{"compound": "trigonal Ta2N", "space_group": "P-31m, trigonal", "system": "Fe diffusing by the vacancy mechanism, on the Ta sublattice, in a pair with one Ta vacancy", "method": "RPBE on r2SCAN geometries", "remark": "not checked against measurements", "binding energy of the solute–vacancy pair (positive values mean binding) [eV]": 0.28}
{"compound": "tetragonal NbAl3", "space_group": "I4/mmm, tetragonal", "system": "Ti diffusing by the vacancy mechanism, on the Al sublattice, in a pair with one Al vacancy", "method": "PBEsol on r2SCAN geometries", "remark": "not checked against measurements", "binding energy of the solute–vacancy pair (positive values mean binding) [eV]": 0.20}
{"compound": "hexagonal Ti5Si3", "space_group": "P6_3/mcm, hexagonal", "system": "Fe diffusing by the vacancy mechanism, on the Ti sublattice, in a pair with one Ti vacancy", "method": "r2SCAN", "remark": "not checked against measurements", "binding energy of the solute–vacancy pair (positive values mean binding) [eV]": 0.03}
{"compound": "orthorhombic Ni2Si", "space_group": "Pnma, orthorhombic", "system": "Al diffusing by the vacancy mechanism, substitutional on the Ni site, paired with a Ni vacancy, b < a < c setting", "method": "optB86b-vdW on r2SCAN geometries", "remark": "not checked against measurements", "binding energy of the solute–vacancy pair (positive values mean binding) [eV]": 0.20}